* NbCr₂Mn₃Ru₆ in C2/m, no. 12: DFT-r2SCAN (remark: doubtful: it includes the strain energy of another functional's geometry) enthalpy of mixing ΔH_mix from the P4/mmm end members NbMnRu₂ and CrMnRu₂ 2.171 meV/atom